According to PBE, V_Be⁰ in alpha-quartz BeF2 (27-atom cell) has a cell spin magnetic moment of 2 μB and a highest spin magnetic moment among all atomic sites of 0.419 μB.

According to PBE, Si_Ag in fcc Ag (1 in 27) (remark: doubtful) has an electronic density of states near the Fermi level (within about 0.4 eV) of 0.269 states/eV per atom.

According to PBEsol, rhombohedral YAlO3 in R32 has an electron effective mass of 0.48 m_e.

At the PBE level, Cu_Mn (site 1 of 2) in alpha-Mn3O4 (1 in 12) (remark: not the ground state) shows a substitution energy E_sub of 1.45 eV.

At the MACE-MPA-0+D3(BJ) (machine-learned potential) level, P substituting for Te (site 2 of 3) in Sb2TeSe in P3m1 (1 in 9) shows a substitution energy E_sub of 0.69 eV.

According to HSE06, rhombohedral ordered CdS0.25Se0.25Te0.5 (11-20) in R3m (11.0 Å film) has an ionization potential (IP) of 5.92 eV.

According to MACE-MPA-0+D3(BJ) (machine-learned potential), a two-dimensional crystal of orthorhombic ordered W0.5Mo0.5Se2 in Pmmn (1 layer) has a cleaving energy of 0.48 J/m².

According to PBE, V_Ba⁰ (site 1 of 2) in tetragonal Ba3TaTi2O9 in P4/mmm (30-atom cell) has an electronic density of states near the Fermi level (within about 0.4 eV) of 0.000 states/eV per atom.

At the SevenNet-l3i5 (machine-learned potential) level, monoclinic ordered Mg0.25Cd0.25Zn0.5O in P2/m shows a cell volume per atom of 11.0 Å3/atom.

According to PBE, the (001) surface of monoclinic HfO2 in P21/c (7.9 Å film) (remark: doubtful: the cells may differ in a second way, such as a distortion that only some of them made, so their differences needn't come from the stated change) has an E_surf of 1.28 J/m².

At the LDA level, a two-dimensional crystal of MoReSe2S2 (remark: doubtful: it includes the strain energy of another functional's geometry) shows a ΔEf of -0.58 eV per atom.

At the PBE+D4 level, V_Se⁰ in gray selenium (Se) (27-atom cell) shows a calculated ε(lowest unoccupied) − ε(highest occupied) of 0.000 eV.

At the PBEsol level, orthorhombic Ta2O5 (010) in Cmmm (19.7 Å film) (remark: doubtful: it includes the strain energy of another functional's geometry) shows an E_surf of 0.80 J/m².

According to r2SCAN, GeSi4C in P3m1 has a unit-cell parameter a of 3.627 Å and a c lattice constant of 9.064 Å.

At the SCAN level, trigonal Al3Sb2As (11-20) in P3m1 (4.3 Å film) shows an electron affinity of 3.72 eV.

According to PBE, rhombohedral ordered GaAs0.4Sb0.6 (11-20) in R3m (6.3 Å film) has an ionization potential (IP) of 4.63 eV.

According to MACE-MPA-0 (machine-learned potential), hexagonal PbSnSb2 (11-20) in P-6m2 (5.1 Å film) has an E_surf of 0.23 J/m².

According to PBEsol, Ru3NiPt2Al6 in Cmmm has a cell volume per atom of 13.3 Å3/atom.

At the PBE level, a two-dimensional crystal of orthorhombic BiSbSe2I2 in Pmc21 (2 layers) shows a calculated band gap of 1.40 eV.

According to PBE0@PBE, trigonal InAl2P2As (11-20) in P3m1 (4.0 Å film) has a calculated band gap of 3.41 eV.

According to HSE06, GaAlNP in R3m has a calculated ε(lowest unoccupied) − ε(highest occupied) of 0.000 eV.

At the PBEsol level, orthorhombic InGaAlAs3 in Imm2 shows a cell volume per atom of 24.6 Å3/atom.

At the revPBE level, Cu_i⁰ in trigonal ordered CdS0.5Se0.5 in P3m1 (36-atom cell) shows a calculated max. energy gap near EF of 0.768 eV and a calculated ε(lowest unoccupied) − ε(highest occupied) of 0.000 eV.

According to HSE06, the (11-20) surface of ZnHgSeTe in R3m (6.4 Å film) has an ionization potential (IP) of 5.77 eV.

According to PBEsol, the (11-20) surface of alpha-LiGaO2 in R-3m (5.8 Å film) has an electron affinity of 3.50 eV.

According to LDA, WTiO4 in Pmma has an electronic density of states near the Fermi level (within about 0.4 eV) of 0.348 states/eV per atom.

According to r2SCAN, delafossite CuGaO2 (11-20) (5.9 Å film) has an E_surf of 1.12 J/m².

At the HSEsol level, a two-dimensional crystal of Hf3TeSe2S3 shows an ionization potential (IP) of 6.07 eV.

According to PBE+D3(BJ), a two-dimensional crystal of rhombohedral ordered In0.5Ga0.5S in R3m (4 layers) (remark: doubtful) has an electron affinity of 5.35 eV.

At the EAM (force field) level, cubic Pt in Fm-3m shows a bulk elastic modulus of 237 GPa. In the lab, it shows a bulk modulus of 280 GPa (polycrystal, annealed, commercial purity).

At the r2SCAN level, Al_Zn in tetragonal CuZnO2 in P-4m2 (1 in 8) shows an electronic density of states near the Fermi level (within about 0.4 eV) of 0.425 states/eV per atom, a spin polarization near EF of -87.16 %, a cell spin magnetic moment of 6.999 μB and a highest spin magnetic moment among all atomic sites of 0.567 μB.

According to PBEsol, Ti_Ta in trigonal TaSi4C5 in P3m1 (1 in 4) has a unit-cell parameter a of 3.131 Å, a c lattice constant of 13.01 Å, a mean dopant–neighbour distance over the 4 closest atoms of 2.024 Å and a relative change in volume per atom of -0.572 %.